crystal, space group, system, theory, formation energy [eV atom⁻¹], observed
Ac2HgS4, C2/m, -, DFT (r2SCAN), -1.88, -
ZrAs, Fm-3m, -, DFT (r2SCAN), -1.27, -
YCu3S3, R-3, -, DFT (r2SCAN), -1.01, -
RuOs, P-6m2, -, DFT (r2SCAN), -0.01, -
LiMgPdAl, F-43m, -, DFT (r2SCAN), -0.57, -
MoTeSe, Pnma, -, rev-vdW-DF2, -0.45, -
La2Ni3, P21/c, no spin, DFT (r2SCAN), -0.27, -
In4HfSe8, R3m, -, r2SCAN+rVV10, -0.85, -
Zn12GeSi5O24, P1, -, r2SCANh, -2.21, -
ordered MgTe0.25Se0.75, P-43m, -, r2SCAN+rVV10, -1.33, -
magnesium orthogermanate, Imma, -, DFT (r2SCAN), -2.56, -
Ti2Nb2C3, R-3m, -, DFT (r2SCAN), -0.83, -
Fe2Al2S5, P2/c, -, r2SCAN+rVV10, -0.86, -
Ba2La2O5, Pnma, -, DFT (r2SCAN), -3.21, -
Li2AgIn, F-43m, -, DFT (r2SCAN), -0.31, -
Sr7YBi16O48, P-31m, -, hybrid DFT (HSE06), -1.33, -
cinnabar-type mercuric selenide, P3221, -, DFT (r2SCAN), -0.26, "HgSe (α, F-43m): formation enthalpy -57.011 kJ/mol (298 K)"
MnPd2, Pnma, -, DFT (r2SCAN), -0.45, -
KPrTe2, R-3m, -, r2SCAN+rVV10, -1.67, -
Na3SmCl6, R3, -, DFT (r2SCAN), -2.31, -
ZnGeBiAs, R3m, -, r2SCAN+rVV10, 0.15, -
BaTiGe3O9, P-6c2, -, DFT (r2SCAN), -2.40, -
SmBi3O6, R3, -, DFT (r2SCAN), -1.84, -
KScS2, R-3m, -, DFT (r2SCAN), -2.04, -